| compound | space group | system | method | result |
|---|---|---|---|---|
| MgSiAsP | I212121 | - | r2SCAN+rVV10 | bulk modulus K 73 GPa |
| rhombohedral Cd5 Se1 Te4 | R3m, No. 160 | (11-23)-oriented surface | r2SCAN+rVV10 | specific surface energy 0.45 J m-2 |
| CeFe2H6 | Cmmm | (112) surface | r2SCAN | work function 2.84 eV |
| hexagonal B2 Rh3 Tb1 | P6/mmm, No. 191 | no spin | r2SCAN | bulk modulus K 227 GPa |